| Compound | Functional | Grafting energy [eV per site] |
|---|---|---|
| ⅔ F + ⅓ H on diamond (111) at +1% strain | DFT-PBEsol | 0.687 |